HSE06 gives a thin film exposing the (10-10) face of AlAs (about 14 Å thick, with phosphorus in place of the outermost arsenic) a VBM depth below vacuum of 5.94 eV.
PBE+D3(BJ) predicts that trigonal ordered NbS0.5Se1.5 [P3m1, #156] (remark: doubtful) has an electronic DOS in a window of about ±0.4 eV centered on the Fermi energy of 0.696 states/eV per atom.
rSCAN gives the (110) surface plane of diamond-cubic Ge [Fd-3m, #227] (hydrogen-terminated film, 6.0 Å thick) an electron affinity (EA) of 3.35 eV.
MACE-MPA-0 (machine-learned potential) gives monoclinic ZnCdMg2O4 [Cm, #8] a bulk modulus B0 of 102 GPa.
PBE gives a S atom occupying a N lattice site in rock-salt HfN [Fm-3m, #225] (12.5% S substitution) a lattice constant a of 4.641 Å, a doped-site bond distance d_avg, averaged over the 6 nearest neighbours of 2.482 Å and a volumetric strain based on volume per atom of 6.248 %.
PET-MAD-S 1.6 (machine-learned potential) predicts that a neutral Si monovacancy (site 5 of 5) in tetragonal CSi9 [I-4m2, #119] (50-site supercell, μ_C at the C-rich limit) has an energy of formation of 2.73 eV.
PBE predicts that the (010) surface plane of orthorhombic Mo2Ti [Fmmm, #69] (film thickness 9.1 Å) has an electronic DOS in a window of about ±0.2 eV centered on the Fermi energy of 1.098 states/eV per atom.
MACE-MPA-0 (machine-learned potential) gives Ga2AlAsSb2 [Imm2] a lowest optical-branch frequency at the BZ center (negative for an imaginary mode) of 55.15 cm⁻¹.
PBE predicts that cubic RbBH4 [F-43m, #216] (remark: doubtful) has a lattice constant a of 7.035 Å.
LDA gives Ru2CoPtSi8 [P2/m] a calculated band gap Eg of 0.00 eV.
r2SCAN predicts that a 2D slab of monoclinic ordered GaTe0.25Se0.75 [P2/m, #10] (2 monolayers) has an electron affinity (EA) of 4.11 eV.
PBE0@PBE gives a 2D slab of rhombohedral CdPbTe2 [R3m, #160] (1-layer) a calculated lowest direct band-gap energy E_dir of 2.345 eV.
PET-OMat-S (machine-learned potential) gives the (110) surface plane of B3 AlP (film thickness 15.5 Å) a surface energy of 0.89 J m-2.
PBEsol gives the (11-20) surface of PtNiAl3 [P3m1] (6.2 Å film) an electronic DOS in a window of about ±0.2 eV centered on the Fermi energy of 0.394 states/eV per atom.
PBEsol gives a neutral Ti interstitial in Ti4HgPbC2 [P-6m2] (32-atom cell, from the pure elements) an energy of formation of 3.80 eV.
PBEsol predicts that the (010) surface plane of orthorhombic GaNi2As [Pmc21, #26] (film thickness 5.7 Å) has an electronic DOS in a window of about ±0.2 eV centered on the Fermi energy of 0.588 states/eV per atom.